[DFT-PBE] CsNi2P2 (I4/mmm): volumetric mass density = 4.84 g/cm3, decomposition energy (negative if stable) = -24 meV/atom, E_coh = 3.95 eV atom⁻¹, electronic density of states at the Fermi level N(EF) = 0.47 per eV per atom
[r²SCANh] wolframite-type scandium tantalate (P2/c): total magnetic moment per atom = 0.00 μB/atom
[DFT-PBEsol] AgCuNd2Pb2 (P3m1) (remark: 4f moments left out): total magnetic moment per atom = 0.00 μB/atom
[DFT-PBE] HfRe2(0001) surface (P6_3/mmc): work function = 3.26 eV
[r²SCAN+rVV10] I2LiNSr2 (P-3m1): calculated energy band gap = 2.40 eV
[DFT-HSE06] As4ClNaO6 (P6/mmm): calculated energy band gap = 4.53 eV
[DFT-r2SCAN] Nb2O12Sr3Ti2 (R3): ΔEf = -3.26 eV atom⁻¹
[r²SCAN+rVV10] fluorite-type rhodium dihydride(111) surface: work function = 5.37 eV
[rev-vdW-DF2] Ca2Pb (dicalcium plumbide) (Pnma), (100) surface: surface formation energy = 0.70 J/m2
[r²SCAN+rVV10] LiZn2GaO4 (I-4): volumetric mass density = 5.08 g/cm3, decomposition energy (negative if stable) = 14 meV/atom, E_coh = 4.37 eV atom⁻¹
[DFT-r2SCAN] GeO4Ti (Pnc2): ΔEf = -2.54 eV atom⁻¹
[DFT-r2SCAN] TiCuH (P4/nmm): total magnetic moment per atom = 0.00 μB/atom